r²SCAN predicts that Nb4SnC2As (space group P-6m2) has a unscreened plasma energy of free electrons of 4.76 eV, a least unscreened plasma energy over polarisations of 3.45 eV, a lowest plasmon of 20.62 eV, a sunlight absorbed by an opaque piece of 42 %, a daylight through a 10 nm film of 23 % and a width of hyperbolic range of 0.00 eV.
HSE06 predicts that AgTaWO6 (space group P-31c) has a calculated band gap of 3.03 eV.